{"compound": "amorphous HfO2 surface at a coverage of 6.7 OH per nm²", "system": "surface Hf atom (bonded to 6 O, and to N of the adsorbate; 3.0 Å below the adsorbate-free surface's top heavy atom) beside reacted Zr(NMe2)4 (turned into C8H25N4Zr (with H from the slab, on Hf and O)), 0.84 nm⁻² coverage", "method": "HSE06 ΔSCF on r2SCAN+rVV10 geometries", "remark": "its lab check passed, but had no case like this; one small patch, and a learned potential made the glass; other products may be lower; less sure for a transition metal in a compound", "Hf 4f7/2 binding energy shift relative to the substrate peak [eV]": 0.41}